DFT (r2SCAN) run on MoSi2 (molybdenum disilicide) in I4/mmm, V_Si defect (remark: not checked against measurements) finished: migration volume (in the basal plane) = 1.6 Å³, Vineyard attempt frequency (in the basal plane) = 8.6 THz, magnitude of the saddle's imaginary frequency (in the basal plane) = 3.3 THz